## monoclinic Sr₂Lu₂Cu₂SeS₅ (Cm)
HSE06 results
average distance from Se to the nearest atom: 2.446 Å
average distance from S to the nearest atom: 2.350 Å

## Sr2LaNi (P4mm)
PET-OMat-S (machine-learned potential) results
Voigt–Reuss–Hill shear modulus: 9.45 GPa
E_Hill: 25.09 GPa
C11: 59.01 GPa
C12: 8.14 GPa
C13: 11.73 GPa
C33: 39.91 GPa